Q: What does LC-ωPBE-D3(BJ)/SMD//B3LYP-D4 give for the aqueous cleavage of the Si-Si bond of SiH(OSiH3)(SiH3)-SiH3 (a cluster model of silicon's native oxide) by HF2⁻ with NH4⁺ (associative reaction path, 1 M etchant as a preformed complex, 3 added explicit waters) (remark: this method missed its lab check)?
A: The Gibbs energy of the product complex relative to the separated reactants (25 °C) is -81.8 kJ/mol.

Q: What does r2SCAN-D4/SMD//B3LYP-D4 give for the Si(CH3)2(NH2)-NHSiH3 + 2 HF reaction (aqueous, Si-N cleavage, SiCN cluster model) (associative reaction path, 1 M etchant as a preformed complex, 3 added explicit waters) (remark: this method missed its lab check)?
A: The Gibbs energy of the product complex relative to the separated reactants (25 °C) is -78.7 kJ/mol.

Q: What does PBE0-D3(BJ)/SMD//B3LYP-D4 give for the aqueous cleavage of the Si-O bond of Si(OH)3-OB(OH)3⁻ (a cluster model of borosilicate glass) by two HF (3 further explicit waters, etchant at 1 mol/L, its parts already together, associative path) (remark: this method missed its lab check)?
A: The Gibbs energy of the product complex relative to the separated reactants (25 °C) is -24.1 kJ/mol.

Q: What does ωB97M-V/C-PCM//B3LYP-D4 give for Si-N bond breaking by 2 HF (aqueous, Si3N4 cluster model Si(NH2)F2-NHSiH3) (associative reaction path, 1 M etchant as a preformed complex, 3 added explicit waters) (remark: this method missed its lab check)?
A: The Gibbs energy of the product complex relative to the separated reactants (25 °C) is -119.0 kJ/mol.

Task: estimate the LC-ωPBE-D3(BJ)/SMD//B3LYP-D4 result for the cleavage of the Si–Ge bond by aqueous F⁻ in the Si(GeH3)(OH)2-GeH3 cluster model of SiGe (2 additional explicit H₂O, etchant at 1 mol L⁻¹, associative reaction path) (remark: this method missed its lab check).
Answer: Gibbs energy of the product complex relative to the separated reactants (25 °C) -62.1 kJ/mol

Q: What does ωB97M-V/C-PCM//B3LYP-D4 give for Si-O bond cleavage in Si(OH)3-OH by H3PO4 in aqueous solution (6 additional explicit H₂O, etchant at 1 mol L⁻¹, associative reaction path) (remark: this method missed its lab check)?
A: The Gibbs energy of the product complex relative to the separated reactants (25 °C) is 19.6 kJ/mol.

Task: estimate the ωB97M-V/C-PCM//B3LYP-D4 result for the aqueous cleavage of the Si-Si bond of SiH3-SiH3 (a cluster model of silicon) by F⁻ (2 additional explicit H₂O, etchant at 1 mol L⁻¹, associative reaction path) (remark: this method missed its lab check).
Answer: Gibbs energy of the product complex relative to the separated reactants (25 °C) -55.1 kJ/mol

Task: estimate the DLPNO-CCSD(T)/CBS//B3LYP-D4 plus ωB97M-V/SMD solvation result for hydrolytic Si–N scission by the acid H3O⁺(aq) in a SiF3-NHSiH3 cluster representing silicon nitride (microsolvated with 1 extra H2O, 1 mol·L⁻¹ etchant, associative (via adduct)) (remark: this method missed its lab check; with so few waters the separated reactants lie too high, so the etchant seems too reactive).
Answer: Gibbs energy of the product complex relative to the separated reactants (25 °C) -48.9 kJ/mol